With r2SCAN meta-GGA, we obtain for the (10-10) surface of Sc3CoAl3Sn2 (P-62m) (18.0 Å film) a vacuum work function of 3.93 eV.
Calculations on MnFe2(001) surface (Fmmm) (17.9 Å slab) with r2SCAN meta-GGA yield a vacuum work function of 4.98 eV.
Calculations on a nanosheet of ordered Hf0.4Zr0.6Se0.8Te1.2 (Cm) (2 ML) with r2SCAN meta-GGA yield a vacuum work function of 4.97 eV.
With DFT (PBEsol), we obtain for Ca2IrZn6(0001) surface (P-3m1) (11.9 Å slab) a vacuum work function of 4.14 eV.
With DFT-LDA, we obtain for MgTiNi(100) surface (P4/nmm) (7.5 Å slab) a vacuum work function of 3.96 eV.
With r²SCAN+rVV10, we obtain for MnFe2Ni(11-20) surface (P3m1) (3.7 Å slab) (remark: doubtful: the cells may differ in a second way, such as a distortion that only some of them made, so their differences needn't come from the stated change) a vacuum work function of 3.77 eV.
With DFT (PBEsol), we obtain for AlBAs2(100) surface (P-4m2) (12.8 Å slab) (remark: doubtful) a vacuum work function of 4.69 eV.
With HSE06 hybrid DFT, we obtain for a (100) film of Th2NSbO (about 10 Å thick, with Zr for the outermost Th) a vacuum work function of 3.49 eV.
With DFT (PBEsol), we obtain for an iodine dopant on a selenium site (next to 1 Rh and 2 Sb) in a sheet of RhSbSe4 (sublattice concentration 1/24) a vacuum work function of 4.87 eV.
Calculations on ordered Ti2In0.5Ga0.5(100) surface (C2/m) (13.5 Å slab) with DFT (PBEsol) yield a vacuum work function of 3.90 eV.
Calculations on LaRh2SbAs(100) surface (P4/nmm) (8.8 Å slab) with vdW-DF-C09 yield a vacuum work function of 3.88 eV.
Calculations on PdAgSn2(11-20) surface (P-3m1) (10.4 Å slab) with r2SCAN meta-GGA yield a vacuum work function of 4.48 eV.
Calculations on V3Mo(110) surface (Fm-3m) (4.2 Å slab) with HISS yield a vacuum work function of 4.62 eV.
Calculations on the (100) surface of VMo4 (C2/m) (12.6 Å film) with DFT (PBEsol) yield a vacuum work function of 4.20 eV.
With vdW-DF3-opt2, we obtain for the (100) surface of TiNbSb (I4mm) (5.3 Å film) a vacuum work function of 3.95 eV.
Calculations on the (110) surface of Mg3La4Sc (P4/mmm) (13.7 Å film) with DFT (PBEsol) (remark: doubtful: the cells may differ in a second way, such as a distortion that only some of them made, so their differences needn't come from the stated change) yield a vacuum work function of 3.15 eV.
Calculations on a nanosheet of ordered Zr0.5Ti0.5SeTe (P2/m) (2 ML) with DFT-LDA yield a vacuum work function of 5.31 eV.
With HSE06 hybrid DFT, we obtain for a (0001) film of Fe2Co3 (about 10 Å thick ({111} on the underlying cubic axes), with Ru for the outermost Fe) (remark: doubtful) a vacuum work function of 5.51 eV.
Calculations on YNi2Sb2(100) surface (P4/nmm) (4.4 Å slab) with DFT (PBEsol) yield a vacuum work function of 4.32 eV.
Calculations on Hf2NiAg3(110) surface (P4mm) (7.2 Å slab) with r2SCAN meta-GGA yield a vacuum work function of 4.40 eV.
Calculations on NpS2(001) surface (P4/nmm) (14.9 Å slab) with DFT (PBEsol) yield a vacuum work function of 4.44 eV.
With WC, we obtain for the (100) surface of BaPtNiAl5 (Imm2) (6.2 Å film) a vacuum work function of 3.36 eV.
Calculations on Pt4Ni5(100) surface (I4/mmm) (3.9 Å slab) with DFT (PBEsol) yield a vacuum work function of 4.90 eV.
With DFT (PBEsol), we obtain for RhCu2In(100) surface (I-4m2) (7.8 Å slab) a vacuum work function of 4.53 eV.
With r2SCAN meta-GGA, we obtain for a (10-10) slab of Zr3O (thickness ~8 Å, N replacing the outermost O atoms) a vacuum work function of 3.01 eV.
Calculations on the (11-20) surface of YNi4Ga2Al (R-3m) (10.0 Å film) with DFT (PBEsol) yield a vacuum work function of 4.40 eV.
Calculations on a (100) slab of BaSr8Ca4 (ca. 7 Å thick, in the ordered crystal's own setting) with DFT (PBEsol) yield a vacuum work function of 2.61 eV.
With HISS+SOC, we obtain for a nanosheet of MoVTe4 (Cm) (2 ML) (remark: doubtful) a vacuum work function of 5.12 eV.
With DFT (PBEsol), we obtain for the (101) surface of ScTi2Ga4 (I4/mmm) (4.2 Å film) a vacuum work function of 4.40 eV.
Calculations on CaNiGa2(001) surface (Cmcm) (6.9 Å slab) with r2SCAN meta-GGA yield a vacuum work function of 3.99 eV.
With r2SCAN meta-GGA, we obtain for Sr2AgAl(010) surface (P21/m) (9.3 Å slab) a vacuum work function of 2.82 eV.
With HSE12, we obtain for the (010) surface of SrCu2In5 (C2/m) (7.8 Å film) a vacuum work function of 4.02 eV.